First-principles data

- amorphous SiO2 with 4.1 OH per nm², band of the O-H stretch of OH bonded to Si (one mode per cell) at the reacting site after the step O-H* + O-Ru(EtCp)* → (O)2Ru* + EtCpH (earlier: Ru(EtCp)(dmpd) binds at O-H and loses dmpd as Hdmpd; dmpd = 2,4-dimethylpentadienyl), 1.5 nm² cell: rev-vdW-DF2 (remark: such values missed their lab check in r2SCAN+rVV10; one small patch, and a learned potential made the glass; the product may have lower forms) harmonic wavenumber 3688 cm-1
- Ti2AlN [P63/mmc], V migration by the interstitial mechanism: optB86b-vdW on r²SCAN geometries magnetic moment of V (at the transition state) 0 μB
- orthorhombic lead zirconium oxide, Fe replacing Zr: HSE06 distance from the Fe atom to its nearest neighbour, O (charge +4) 1.73 Å, displacement of the Fe atom from the lattice site (charge +4) 0.09 Å, distance from the Fe atom to its nearest neighbour, O (charge +3) 1.76 Å, displacement of the Fe atom from the lattice site (charge +3) 0.09 Å, distance from the Fe atom to its nearest neighbour, O (charge -1) 1.93 Å, displacement of the Fe atom from the lattice site (charge -1) 0.09 Å
- amorphous HfO2 on amorphous In2O3, O atom (bonded to 3 In at 2.04 to 2.30 Å; 3.7 Å from the defect's centre; 4.1 Å into the amorphous In2O3 from the interface) at an O vacancy with 2 N in place of 2 O beside it (charge +3; spin moment 1 μB; 1.0 Å into the amorphous In2O3 from the interface) in a stack: PBEsol ΔSCF on HSE06 geometries (remark: atoms' shifts narrowly missed their lab check; one small model of the interface; includes a wider rearrangement of the stack; an unsure alignment; atoms move off their sites; the defect has rebonded away from its first site) initial-state part of the O 1s shift (relative to the same atom without the defect) 0.38 eV, final-state (screening) part of the O 1s shift (relative to the same atom without the defect) -0.09 eV
- H-terminated Ge(100)-(2×1) (one H per dimer atom), ordered monolayer of the alkene C14H25F3 (Ge-H* + R-CH=CH2 → Ge-CH2CH2R*, R = 12,12,12-trifluorododecyl), 3.13 molecules/nm², 2 per cell: BEEF-vdW on rev-vdW-DF2 geometries (remark: not checked against measurements) reaction energy per molecule (from the uncoated surface and the gas, negative if favourable) -1.99 eV
- gallium monophosphide, pair made of Cd replacing Ga and Mg replacing Ga, most stable configuration of each charge state: HSE06 (remark: not checked against measurements) lowest principal value of the elastic dipole (positive if it expands the crystal) (charge 0) -0.8 eV, middle principal value of the elastic dipole (positive if it expands the crystal) (charge 0) 12.3 eV, highest principal value of the elastic dipole (positive if it expands the crystal) (charge 0) 14.2 eV
- anatase TiO₂ supercell of 16 formula units with 1 Bi substituting for Ti and 1 F for O, energetically preferred among sampled configurations, mechanically free, P1 structure, axes a ≤ b of the anatase parent cell: r²SCAN+rVV10 (remark: not checked against measurements; functionals give different space groups; the cell is polar, so this may be a frozen ferroelectric's response; includes local shifts around the defects) ionic polarization from formal charges 2.9 μC/cm²
- 4H-carborundum, Zn interstitial, 4H, charge q = 0, n_def = 1 × 10²⁰ cm⁻³, isotropic average: HSE06 (partly with r²SCAN force constants) + T-matrix and Boltzmann transport (remark: the same calculation in r2SCAN missed its lab check; from a small supercell, whose images affect the defect strongly) reduction of the lattice thermal conductivity at 300 K 66 %, added thermal resistivity at 300 K 4.1 m K/kW